Simulation summary

Within DD-PBE0 on HSE06 geometries, gallium-site aluminum adjacent to antisite zinc on the gallium sublattice in monoclinic InGaZnO4 (indium gallium zinc oxide) (P2/m) (Ga and Zn ordered in rows, charge 0, spin 1/2, about Cs symmetry, nucleus: Al with 5 O at 1.81 to 1.93 Å, part of the defect, 1.84 Å from the atom with the most spin) (remark: the isotropic part lacks core polarization) is found to have a ²⁷Al Fermi contact coupling A_iso of -26.0 MHz and an axial part b of the aluminum-27 hyperfine interaction (A∥ = A_iso + 2b) of 1.01 MHz.
Within DD-PBE0 on HSE06 geometries, a vacancy of O in alpha-Al2O3 (R-3c) (charge -1, spin 1/2, about C1 symmetry, nucleus: Al with 5 O at 1.83 to 2.05 Å, 3.61 Å from the atom with the most spin) (remark: this charge is never the stable one; the isotropic part lacks core polarization) is found to have a ²⁷Al Fermi contact coupling A_iso of 530 MHz and an axial part b of the aluminum-27 hyperfine interaction (A∥ = A_iso + 2b) of 22.7 MHz.
Within PBEsol on HSE06 geometries, nitrogen-site carbon adjacent to a missing nitrogen atom in wurtzite AlN (charge +1, spin 1/2, about Cs symmetry, nucleus: Al with 2 N at 1.84 Å and 1 C at 1.85 Å, 3.47 Å from the atom with the most spin) (remark: the isotropic part lacks core polarization) is found to have a ²⁷Al Fermi contact coupling A_iso of -6.70 MHz and an axial part b of the aluminum-27 hyperfine interaction (A∥ = A_iso + 2b) of 3.41 MHz.
Within DFT-HSE06, Al on Si's site next to a vacancy of Si in diamond cubic Si (Fd-3m) (charge 0, spin 1/2, about C2h symmetry, nucleus: Al with 6 Si at 2.75 to 2.80 Å, part of the defect, 2.75 Å from the atom with the most spin) (remark: sensitive to the k-mesh; the isotropic part lacks core polarization) is found to have a ²⁷Al Fermi contact coupling A_iso of -81.4 MHz and an axial part b of the aluminum-27 hyperfine interaction (A∥ = A_iso + 2b) of -1.15 MHz.
Silicon-site aluminum adjacent to silicon-site aluminum in quartz (O2Si) (P3_221) (charge -1, spin 1/2, about C1 symmetry, nucleus: Al with 4 O at 1.70 to 1.81 Å, part of the defect, 1.81 Å from the atom with the most spin) was studied in r2SCAN on HSE06 geometries (remark: the isotropic part lacks core polarization), where its ²⁷Al Fermi contact coupling A_iso equals -27.4 MHz and its axial part b of the aluminum-27 hyperfine interaction (A∥ = A_iso + 2b) equals 1.05 MHz.
Titanium-site aluminum adjacent to a missing oxygen atom in rutile (O2Ti) (charge +2, spin 1/2, about C1 symmetry, nucleus: Al with 5 O at 1.77 to 1.92 Å, part of the defect, 1.92 Å from the atom with the most spin) was studied in PBEsol on HSE06 geometries (remark: the isotropic part lacks core polarization), where its ²⁷Al Fermi contact coupling A_iso equals -18.6 MHz and its axial part b of the aluminum-27 hyperfine interaction (A∥ = A_iso + 2b) equals 0.82 MHz.
Within DFT-HSE06, silicon-site aluminum in beta-N4Si3 (P6_3/m) (charge 0, spin 1/2, about Cs symmetry, nucleus: Al with 4 N at 1.81 to 1.91 Å, part of the defect, 1.91 Å from the atom with the most spin) (remark: the isotropic part lacks core polarization) is found to have a ²⁷Al Fermi contact coupling A_iso of -19.2 MHz and an axial part b of the aluminum-27 hyperfine interaction (A∥ = A_iso + 2b) of 0.44 MHz.